{"compound": "MoRu2Ni", "space_group": "Imm2", "system": "(100) surface, 6.8 Å film", "method": "r2SCAN+rVV10", "DOS near EF (about ±0.2 eV) [states/eV per atom]": 1.332}
{"compound": "monoclinic Cu1 O4 Ru1(010) slab", "space_group": "No. 14", "system": "8.7 Å film", "method": "hybrid DFT (HSE06)", "DOS near EF (about ±0.2 eV) [states/eV per atom]": 0.247}
{"compound": "LaIrSbO", "space_group": "P4/nmm", "system": "(101) surface, 7.6 Å film", "method": "DFT (LDA)", "DOS near EF (about ±0.2 eV) [states/eV per atom]": 0.227}
{"compound": "Ca3 Ga3 Ge2 Mn1", "system": "(10-10) film, about 12 Å thick (on the ordered crystal's own axes)", "method": "DFT (PBEsol)", "DOS near EF (about ±0.2 eV) [states/eV per atom]": 0.508, "degree of spin polarisation around EF [%]": -21.51, "maximum local spin moment [μ_B]": 3.321}